Calculated properties

Task: estimate the r²SCAN with hybrid band edges result for a-Al0.6Ga0.4O0.91N0.39 on a GaN substrate (remark: a learned potential made the glass).
Answer: hole injection barrier 0.011 eV